Formula	Space group	System	Functional	Remark	Mean electron effective mass [m_e]
Cd₂GeSiN₄	I4̄2m, No. 121	(001)-plane biaxial strain: +1.5%	MS-B86bl	-	0.13
C₇H₆Cl₄N₂O₂	Cc, No. 9	P = 2 GPa	HSE06+D3	-	3.43
Pb2GeTe3	Immm	-	DFT (r2SCAN)	-	0.13
PtSrH₄	Immm, No. 71	[001], [100] shear strain component = +2.25%	hybrid DFT (HSE06)	-	0.30
Pb2HfZrO6	Fm-3m	-	HISS	-	0.29
Mo₄SSe₃Te₄	Cm, No. 8	-	rev-vdW-DF2	-	0.59
PbSnCaSrTe₄	P2/m, No. 10	uniaxial [010] strain of +1%	GLLB-SC	-	0.24
Cd3Be5S4Se4	P3m1	at 16 GPa	hybrid DFT (HSE06)	-	0.37
Cd₂AuAg₃O₈	P1̄, No. 2	-3.6% biaxial strain parallel to (010), zero out-of-plane strain	DFT (PBEsol)	-	2.54
C₆H₁₆B₂Cl₄N₂	P1̄, No. 2	-	r²SCAN+D3(BJ)	-	1.06
layered perovskite distrontium titanate	-	[110], [001] shear strain component = +1.5%	SCAN	doubtful	0.65
B5AlN4P2	R3	-1% biaxial strain in the (0001) plane	DFT (PBEsol)	-	0.74
H₂Ca₂O₃	P3̄m1, No. 164	uniaxial [112̄0] strain of +0.8%	HLE17	-	0.61
alpha-nickel(II) molybdate	C2/m, No. 12	+2.4% biaxial strain parallel to (100), zero out-of-plane strain	hybrid DFT (HSE06)	doubtful	1.57
Zn₃CdMg₃O₇	R3m, No. 160	(0001)-plane biaxial strain: +2.4%	DFT (r2SCAN)	-	0.28
Pb3Mg3S2Se4	P-3m1	-	DFT-LDA	-	0.38
CTe2	P42/mnm	at 0.5 GPa	HSE06+D3	-	0.57
ZnGa2SnO6	R3	-	DFT-LDA	-	0.21
SeO₃ (selenium(VI) oxide)	P4̄2₁c, No. 114	-	r²SCAN+D3(BJ)	-	0.67
Mg₃BeS₂Se₂	R3m, No. 160	(101̄0)-plane biaxial strain: -2.25%	rSCAN	doubtful	0.27
SnSi₇C₈	R3m, No. 160	(0001)-plane biaxial strain: -1%	DFT (PBEsol)	-	0.54
Zn₂TlRbP₂	P3̄m1, No. 164	-	DFT (PBEsol)	-	0.29
CdGaCsCl₆	P312, No. 149	-	DFT (r2SCAN)	-	0.79
Al₄GaAs₄Sb	Imm2, No. 44	(001)-plane biaxial strain: -1.5%	DFT (PBEsol)	doubtful	0.14